Simulation summary

MACE-MPA-0 (machine-learned potential) gives tetragonal magnesium mercury sulfide (MgHgS2) in I-42d, no. 122 a lowest optical-branch frequency at the BZ center (negative for an imaginary mode) of 37.89 1/cm. HSE06 hybrid DFT gives γ′-GaNi3 a lowest optical-branch frequency at the BZ center (negative for an imaginary mode) of 181.9 1/cm. GGA-PBEsol predicts that cubic Br3PSr3 in Pm-3m, no. 221 has a lowest optical-branch frequency at the BZ center (negative for an imaginary mode) of 27.53 1/cm, a relative permittivity εr (electronic contribution, averaged over directions) of 4.904, an orientationally averaged refractive index in the long-wavelength limit of 2.214 and an optical anisotropy Δn (ne − no) of 0.000. GGA-PBEsol gives orthorhombic intermetallic WCu2Ni in Pmmm, no. 47 a lowest optical-branch frequency at the BZ center (negative for an imaginary mode) of 82.89 1/cm. PBEsol+D3(BJ) predicts that gamma-N (under 3 GPa pressure) has a lowest optical-branch frequency at the BZ center (negative for an imaginary mode) of 83.59 1/cm. GGA-PBEsol predicts that tetragonal intermetallic Ti4Fe in I4/m, no. 87 ((001) plane strained biaxially by +0.8%) has a lowest optical-branch frequency at the BZ center (negative for an imaginary mode) of 93.88 1/cm. r2SCAN meta-GGA gives monoclinic intermetallic VPd2Ni2 in C2/m, no. 12 a lowest optical-branch frequency at the BZ center (negative for an imaginary mode) of 155.0 1/cm. PET-MAD-S 1.6 (machine-learned potential) gives tetragonal intermetallic Mg2HfZrRh4 in P4/mmm, no. 123 a lowest optical-branch frequency at the BZ center (negative for an imaginary mode) of 122.0 1/cm. r2SCAN meta-GGA predicts that cubic intermetallic Mn3Ir in Pm-3n, no. 223 (remark: not the ground state; doubtful) has a lowest optical-branch frequency at the BZ center (negative for an imaginary mode) of 75.53 1/cm. r2SCAN meta-GGA predicts that monoclinic magnesium beryllium sulfide (Mg2BeS3) in Cc, no. 9 has a lowest optical-branch frequency at the BZ center (negative for an imaginary mode) of 101.5 1/cm, a relative permittivity εr (electronic contribution, averaged over directions) of 4.156 and an orientationally averaged refractive index in the long-wavelength limit of 2.039. r2SCAN meta-GGA predicts that double perovskite AlO6Sr2Ta has a lowest optical-branch frequency at the BZ center (negative for an imaginary mode) of 48.70 1/cm, a relative permittivity εr (electronic contribution, averaged over directions) of 4.016, an orientationally averaged refractive index in the long-wavelength limit of 2.004 and an optical anisotropy Δn (ne − no) of 0.000. BEEF-vdW predicts that tetragonal potassium zinc chloride (K2ZnCl4) in I4/mmm, no. 139 (using the Rb2ZnCl4 cell parameters) has a lowest optical-branch frequency at the BZ center (negative for an imaginary mode) of -47.05 1/cm. HSE06+D3(BJ) predicts that SOBr2 in P21/m has a lowest optical-branch frequency at the BZ center (negative for an imaginary mode) of 29.50 1/cm. r2SCAN meta-GGA gives cubic intermetallic HfNbCr4 in F-43m, no. 216 ((110) plane strained biaxially by +3%) a lowest optical-branch frequency at the BZ center (negative for an imaginary mode) of 163.3 1/cm. GGA-PBEsol predicts that NTi2Zn MAX phase (uniaxial strain ε = +2.4% along [1-100]) has a lowest optical-branch frequency at the BZ center (negative for an imaginary mode) of 82.44 1/cm. HSE06 hybrid DFT predicts that Mn3CdN in Pm-3m (on the lattice of Mn3ZnN) has a lowest optical-branch frequency at the BZ center (negative for an imaginary mode) of 160.5 1/cm. GGA-PBEsol predicts that BaMgPd2In2 in P-3m1 has a lowest optical-branch frequency at the BZ center (negative for an imaginary mode) of 51.33 1/cm. GGA-PBEsol predicts that trigonal Al6P5Sb in P3m1, no. 156 has a lowest optical-branch frequency at the BZ center (negative for an imaginary mode) of 41.41 1/cm, a direction-averaged lattice contribution to the thermal conductivity at 300 K of 24.48 W/m-K, a lattice thermal conductivity perpendicular to the c axis at 300 K of 32.73 W/m-K and a mean phonon thermal conductivity κph at 300 K, excluding phonon-isotope scattering of 24.58 W/m-K. GGA-PBEsol predicts that tetragonal beryllium tin lead phosphide (Be2SnPbP4) in I-4, no. 82 has a lowest optical-branch frequency at the BZ center (negative for an imaginary mode) of 81.54 1/cm. GGA-PBEsol predicts that rhombohedral Hg7STe6 in R-3m, no. 166 has a lowest optical-branch frequency at the BZ center (negative for an imaginary mode) of -62.31 1/cm. SevenNet-l3i5 (machine-learned potential) gives tetragonal magnesium mercury telluride (Mg2Hg3Te5) in I-4m2, no. 119 a lowest optical-branch frequency at the BZ center (negative for an imaginary mode) of 19.30 1/cm. LC-ωPBE+SOC gives bixbyite Al2O3 in Ia-3 a lowest optical-branch frequency at the BZ center (negative for an imaginary mode) of 251.3 1/cm. PET-OMat-S (machine-learned potential) predicts that rhombohedral intermetallic LaNiZnGa in R3m, no. 160 has a lowest optical-branch frequency at the BZ center (negative for an imaginary mode) of 90.21 1/cm. GGA-PBEsol gives monoclinic sodium actinium lanthanum selenide (Na2AcLaSe4) in P2/m, no. 10 (using the Na2AcYSe4 cell parameters) a lowest optical-branch frequency at the BZ center (negative for an imaginary mode) of 45.84 1/cm, a relative permittivity εr (electronic contribution, averaged over directions) of 6.068 and an orientationally averaged refractive index in the long-wavelength limit of 2.463.